DFT results

Formula, Space group, System, experimental value, Method, Result
ScBS₃, "P2₁, no. 4", -, -, r2SCANh, formation energy from the elements -1.26 eV/atom
CsNa3O2, P-3m1, -, -, r2SCAN+rVV10, cell volume per atom 18.1 Å^3/atom
Ti₂VIr₃Ga₃, "P6₃/mcm, no. 193", -, -, PBE, cell volume per atom 14.7 Å^3/atom
CNSeI, Pnma, -, -, r2SCAN+D4, mass density 3.56 g/cm³; signed distance to the hull of all other phases (positive above) 483 meV/atom
TlLaTe₂, "R3̄m, no. 166", -, -, r2SCAN, cell volume per atom 38.3 Å^3/atom
Mn₃Pt₅Cu₂, "P4/m, no. 83", -, -, r2SCAN, mass density 14.81 g/cm³; atomization energy per atom 5.13 eV/atom; total DOS at the Fermi energy 0.354 per eV per atom
SrLaMn₂O₆, "I4/mmm, no. 139", -, "La0.5Sr0.5MnO3 (alloy, rhombohedral perovskite, R-3c): density = 6.24 g/cm³ (powder XRD Rietveld)", r2SCAN, mass density 6.30 g/cm³; signed distance to the hull of all other phases (positive above) 1 meV/atom; atomization energy per atom 5.76 eV/atom; total DOS at the Fermi energy 0.10 per eV per atom
KNaMn2O4, Pm, -, -, r2SCAN+U, net magnetic moment μ 0.00 μB per atom
PbGd₄Se₃, "I4/mmm, no. 139", -, -, r2SCAN, largest atomic magnetic moment 7.06 μ_B; magnetisation μ0M 0.00 T; magnitude of the spin polarisation P at the Fermi energy 0.0 %; energy gain of the FM state over the most stable alternative spin configuration -22 meV per magnetic atom
MgThN2, R-3m, -, -, HSE06+D3, calculated smallest direct gap 3.05 eV; mass density 8.37 g/cm³; signed distance to the hull of all other phases (positive above) 113 meV/atom
Bi2GeTe4, R-3m, -, "density = 7.54 g/cm³ (hexagonal, experimental density)", r2SCAN, mass density 7.05 g/cm³; atomization energy per atom 2.69 eV/atom
CaTi₂O₅, "Pmmn, no. 59", -, -, r2SCAN, B0 72 GPa
Be₂PtS₃, "P4̄m2, no. 115", -, -, HSE06, calculated smallest direct gap 2.42 eV
MnAsO4, P-1, element: Mg, -, r2SCAN+U, average binding energy of interstitial Mg 5.73 eV/atom; average open-circuit voltage (OCV) for Mg insertion 2.86 V; volume increase of the Mg-filled structure relative to the unfilled host 8.0 %; energy above competing phases after full Mg insertion 14 meV/atom; average Mg intercalation voltage 2.86 V
Mn₄Ni₅Sb₄, "P4̄3m, no. 215", -, -, r2SCAN, mass density 7.95 g/cm³; signed distance to the hull of all other phases (positive above) 47 meV/atom; atomization energy per atom 3.87 eV/atom; total DOS at the Fermi energy 0.54 per eV per atom
Rb₃ZnP₂H, "Cm, no. 8", -, -, r2SCAN, mass density 2.52 g/cm³; signed distance to the hull of all other phases (positive above) 74 meV/atom; atomization energy per atom 2.24 eV/atom
fcc Pb, -, -, -, r2SCAN, formation energy from the elements 0.00 eV/atom
VOF, "Fddd, no. 70", -, -, PBE, cell volume per atom 10.4 Å^3/atom
Ba₂SrSnSe₄, "P2/m, no. 10", -, -, r2SCAN+rVV10, mass density 5.11 g/cm³; signed distance to the hull of all other phases (positive above) 61 meV/atom; atomization energy per atom 4.45 eV/atom
AgCaScTe3, Cmcm, -, -, r2SCAN+rVV10, net magnetic moment μ 0.00 μB per atom
RbCuZnS₂, "I4/m, no. 87", -, -, r2SCAN, net magnetic moment μ 0.00 μB per atom
CaMg(CO₃)₂, "R32, no. 155", -, -, r2SCAN, net magnetic moment μ 0.00 μB per atom
InOH, "Pmn2₁, no. 31", -, -, rev-vdW-DF2, mass density 4.89 g/cm³; signed distance to the hull of all other phases (positive above) 123 meV/atom
La₃Pt₂Ge₅, "Cmcm, no. 63", -, -, r2SCAN, mass density 8.65 g/cm³; signed distance to the hull of all other phases (positive above) 19 meV/atom; atomization energy per atom 5.27 eV/atom; total DOS at the Fermi energy 0.42 per eV per atom